Simulation summary

DFT-PBE predicts that VN (Fm-3m) (in the unit cell of NbN) has an avg. NN distance rNN of 2.205 Å and an average of the 6 shortest interatomic distances from the V site of 2.205 Å.

DFT (LDA) predicts that Cs2PbSnI6 (Pmc2_1) (ε_biax = -0.75% in the (001) plane) has a lattice constant a of 4.619 Å, a lattice constant b of 17.11 Å, a unit-cell edge length c of 10.26 Å, a density ρ of 5.545 g/cm3, an avg. NN distance rNN of 3.225 Å and a shortest Pb–neighbor distance in the first coordination shell of 3.048 Å.

Measurements on Na2SeO4 (Fddd) find a formation enthalpy of -258 kcal/mol (298 K). DFT-PBE predicts that Na2SeO4 (Fddd) has a formation energy from the elements of -1.37 eV per atom.

DFT-PBEsol gives Nb2AsP (Imm2) (+1% biaxial strain in the (100) plane) a longest center-to-vertex distance in the As coordination polyhedron of 2.620 Å and an out-of-plane strain normal to (100) of -0.833 %.

DFT-PBEsol predicts that Ba2OsCdC6 (Fm-3m) has a density of electronic states g(E) within roughly 0.2 eV on either side of the Fermi level of 0.576 states/eV per atom.

HSE06@PBE predicts that Si2GeO6 (C222) (ε_biax = +2% in the (010) plane) has a computed Eg^dir of 6.588 eV.

In the lab, KCl (Fm-3m) at ambient pressure shows a band gap of 8.7 eV (single crystal, direct). GW (G₀W₀@PBE) gives rock-salt KCl (Fm-3m) (at 8 GPa) a computed Eg^dir of 8.881 eV.

HSE06@PBE predicts that LuYAl2O6 (P4/mmm) has a computed band-gap energy of 4.78 eV.

optB86b-vdW gives Mn3Co3GaGe (P4mm) a cell volume per atom of 11.7 Å^3/atom.

PET-OMat-S (machine-learned potential) predicts that VAl (P-6m2) (+3% biaxial strain in the (0001) plane) has a cell volume per atom of 15.2 Å^3/atom.

DFT (LDA) gives Cr2CO (R-3m) (remark: not the ground state) a cell volume per atom of 8.4 Å^3/atom.

PET-OMat-S (machine-learned potential) predicts that HfSnO4 (Cmmm) (ε_[001] = +0.5%, uniaxial) has a strain energy per atom of 0.325 meV atom⁻¹ and a uniaxial stress σ (positive in tension) of 1.630 GPa.

MACE-MPA-0 (machine-learned potential) gives AgCu4NiSn2 (Pm) a cell volume per atom of 14.9 Å^3/atom.

DFT (LDA) gives GaAlB2P4 (Pmm2) a cell volume per atom of 18.3 Å^3/atom.

DFT-r2SCAN predicts that Cs4WSeO6 (P3) has a computed Eg^dir of 2.840 eV.

DFT (LDA) predicts that Hg3SiTe (Pmmm) has a density ρ of 10.49 g/cm3, an avg. NN distance rNN of 2.730 Å, a lattice constant a of 3.088 Å, a lattice constant b of 5.237 Å, a unit-cell edge length c of 7.411 Å and an average distance from the Hg site to the atoms in its nearest-neighbour shell of 2.873 Å.

DFT-PBE gives a 2D sheet of GeS (remark: doubtful) a lattice constant b of 4.507 Å.

DFT-PBE predicts that Ni4N (P-43m) (ε_biax = +1% in the (001) plane) has a cell volume per atom of 10.8 Å^3/atom.

DFT-r2SCAN predicts that Mo2NbN3 (P-6) (uniaxially strained by +1.5% along [0001], zero transverse strain) has a density of electronic states g(E) within roughly 0.2 eV on either side of the Fermi level of 0.771 states/eV per atom, a strain energy per atom of 3.954 meV atom⁻¹ and a uniaxial stress σ (positive in tension) of 7.879 GPa.

HSEsol predicts that Sn2SSe (R-3m) (remark: doubtful: the step to a band edge, which was taken from another method's bands, may not hold here) has a computed band-gap energy of 0.00 eV.

DFT-PBEsol gives Na3As-type Na3Sb a bulk modulus B of 20 GPa.

DFT-r2SCAN gives Hf2ZrGeO8 (Cm) a formation energy from the elements of -3.26 eV per atom.

DFT-r2SCAN predicts that Y2Al3BN6 (Cm) has a computed Eg^dir of 2.648 eV.

optB86b-vdW predicts that BaCaTi2O6 (I4mm) has an average electron effective mass of 0.75 m_0.

PBE+D3(BJ) predicts that ScB3N4 (Imm2) has a density of electronic states g(E) within roughly 0.2 eV on either side of the Fermi level of 0.188 states/eV per atom.

PBEsol+U predicts that BaZnOS (Cmcm) (ε_[100] = -2%, uniaxial) has a strain energy per atom of 2.575 meV atom⁻¹ and a uniaxial stress σ (positive in tension) of -2.187 GPa.

GFN1-xTB (tight binding) gives a 2D sheet of WMoS4 (+0.75% equibiaxial in-plane strain) (remark: without LO-TO splitting) a highest-frequency Γ mode without LO–TO splitting of 428 1/cm.

DFT-r2SCAN predicts that HfZr2TiO8 (C222) (-1% uniaxial strain along [100]) (remark: doubtful) has a mh* (harmonic average over directions) of 2.986 m_0.

PBE+D3(BJ) predicts that W4SSe7 (Pm) (-1% biaxial strain in the (001) plane) has a computed Eg^dir of 1.019 eV.

DFT-PBE gives MgGaTe2I (P2/m) (in the unit cell of MgInTe2I) (remark: doubtful) a density of electronic states g(E) within roughly 0.2 eV on either side of the Fermi level of 0.188 states/eV per atom.

PET-OMat-S (machine-learned potential) predicts that TaZrN (P4/nmm) has a formation energy from the elements of -0.79 eV per atom.

DFT-PBEsol gives SnOS (P213) a cell volume per atom of 15.6 Å^3/atom.